First-principles data

Crystal	Symmetry	System	Theory	Remark	Result
(La, Al) co-substituted perovskite CaTiO3 (3 La on Ca sites and 3 Al on Ti sites per 8 formula units)	-	single stress-free SQS cell, P1, axes apc ≤ bpc ≤ cpc	PBEsol	the same calculation in r2SCAN+rVV10 missed its lab check; the perovskite cell's tilts and polarity may come from its cation order; the cell is polar, so this may be a frozen ferroelectric's response	soft-mode frequency along a 112 cm-1; soft-mode frequency along b 156 cm-1; soft-mode frequency along c 143 cm-1; soft-mode share of the ionic permittivity along a 0.24; soft-mode share of the ionic permittivity along b 0.20; soft-mode share of the ionic permittivity along c 0.11
a-In–Ga–Zn–O with cation ratio In:Ga:Zn = 3:1:1	-	In atom (bonded to 6 O; to 5 O without the defect; 2.63 Å from the defect) at interstitial H (charge -1; as a hydroxyl; nearest metals Zn at 2.3 Å, Zn at 2.4 Å, Ga at 2.5 Å, Ga at 2.6 Å and In at 2.6 Å)	HSE06 on r²SCAN geometries	such values missed their lab check, which had only other elements; a learned potential made the glass; it may ionize in a larger cell; metals trap two of the electrons, and in HSE06 such forms are almost never as stable as charge +1	quadrupole coupling C_Q of ¹¹⁵In 186 MHz
dehydrated amorphous SiO2 with strained, exposed Si sites and 1.4 free OH/nm²	-	F atom (in F2Hf; bonded to Hf; one of 2 alike) of reacted HfF4 (split into F2Hf (on O) and 2 × F (on Si)), adsorbate coverage of 0.69 per nm²	PBEsol ΔSCF on r²SCAN+rVV10 geometries	not checked against measurements; one small patch, and a learned potential made the glass; the surface is metastable, as it has a lower form; other products may be lower	core-level F 1s binding-energy shift (relative to F bonded to Hf in gaseous HfF4) -1.70 eV
rutile MgF2	-	substitutional zinc impurity at the magnesium site	G0W0 from r²SCAN + r²SCAN relaxation energies	a charge may not be stable; the host's gap may be too narrow; not converged with the cell's size; not checked against measurements	transition level above valence band (0/-2) 11.55 eV
monoclinic HfO2(-111), hydroxylated (2.3 nm⁻² terminal OH, 2.3 nm⁻² bridging OH, 2.3 nm⁻² H2O)	-	etch step *Hf + *OH + HCl(g) + H2O(g) → *Hf-Cl + H2O(g) + H2O(g) (HCl turning OH into H2O, with H2O as the proton's relay), 1.31 nm² surface cell	RPBE//r²SCAN+rVV10	not checked against measurements	co-adsorption energy of both molecules before reaction (negative if bound) -0.35 eV; reaction energy (from the separated reactants to the separated products) -0.46 eV; reaction energy (from the separated reactants to the adsorbed products, before desorption) -0.95 eV; desorption energy of both gaseous products 0.48 eV
formation of CH4* and Al* from Al(CH3)* and H* on the Al-terminated Al3Ti (110) facet	-	-	optB88-vdW//rev-vdW-DF2	this method puts whole depositions too far uphill	reaction energy (each species adsorbed separately) 0.03 eV
the gas-phase dissociative electron attachment e⁻ + ScMe2(OH) → ScMe(OH) + CH3⁻	-	-	B2GP-PLYP-D3(BJ)//ωB97X-D3(BJ)	not checked against measurements	thermochemical threshold energy at 0 K 2.95 eV
InGaZnO4 (amorphous, low density, 5.24 g/cm³)	-	O atom (bonded to 1 In, 1 Ga and 1 Zn; 3.47 Å from the defect) at interstitial H (charge -1; as H on metal; nearest metals Ga at 1.6 Å, Zn at 3.1 Å, Zn at 3.2 Å, Ga at 3.2 Å and Zn at 3.3 Å)	r2SCAN	not checked against measurements; a learned potential made the glass; usually not the lowest form at this charge; without the cell's charged background, about 0.2 eV higher per unit of positive charge; with the core hole its sign may differ	initial-state O 1s binding-energy shift (relative to its element's mean in the defect-free film) -0.61 eV; initial-state O 1s binding-energy shift (relative to the same atom without the defect) -0.01 eV
a regular Si-O bond near the interface of nitrided SiO2 on Si(001)	-	0.9 Å into the amorphous SiO2 from interface 1, total charge 0, reaction: among the atoms of Si-O + H2, a step that breaks H-H and forms Si-H and O-H	HSE06	one path at one site in one model; a more direct path may be much lower; not checked against measurements	energy of the transition state relative to the neutral site alone and H2 in the gas 2.88 eV
hafnon (HfSiO4)	-	arsenic interstitial defect, lowest-energy structure on the migration pathway	r2SCAN	a rival form or path lies close; not checked against measurements	relaxation volume (charge -1, Fermi level at the valence band top) 17.6 Å³; relaxation volume (charge -1, Fermi level at the conduction band bottom) 13.6 Å³
B20 CoSi	No. 198	substitutional rhodium impurity at the cobalt site	RPBE	not checked against measurements	relaxation volume 5.3 Å³; slope of the formation energy with tensile biaxial strain in the (001) plane -82 meV/%; slope of the formation energy with tensile strain under uniaxial stress along [100] -29 meV/%
tetragonal (P42/nmc) ZrO2 with N on 3.12% of the anion sites and F on 3.12% of the anion sites	-	variable-cell relaxation to zero stress, Zr32O60N2F2 supercell	r2SCAN	not checked against measurements	mean optical permittivity 5.10
Al	No. 225	decohesion at a (111) layer of interstitial hydrogen atoms, 1 H per 9 primitive in-plane unit cells (planar density 1.61 × 10¹⁴ cm⁻²), electrically neutral cell, fracture plane between layers initially 2.30 Å apart	PBEsol on rescaled r²SCAN geometries	not checked against measurements	change in the rigid work of separation per H atom (from the pure crystal's) -0.41 eV; peak traction (in rigid separation, estimated at r2SCAN's peak opening) 11.5 GPa; relative change in the peak traction (from the pure crystal's, estimated at r2SCAN's peak opening) -6.5 %
H at the Σ5 (210)[001] symmetric tilt grain boundary in bcc Mo	-	1.13 solute atoms/nm²	RPBE	the same calculation in r2SCAN missed its lab check	segregation energy from its most stable site in bulk Mo (negative if bound) (most stable site) -0.83 eV
on Ru(0001), the step Ru(cyclo-CH2CHCHCHCHCH)(C6H6)(a) → Ru(C6H6)(a) + cyclo-CH2CHCHCHCHCH(a)	-	-	optB88-vdW//rev-vdW-DF2	the same calculation in rev-vdW-DF2 missed its lab check; the barrier may be far too high, as the path may not begin at the reactant's lowest pose	activation barrier from the adsorbed reactant 0.67 eV
gas-phase electron-impact dissociative ionization AsH3 + e⁻ → H⁺ + AsH2 + 2e⁻	-	-	r²SCAN-D4//ωB97X-D3(BJ)	-	thermochemical threshold energy at 0 K 16.66 eV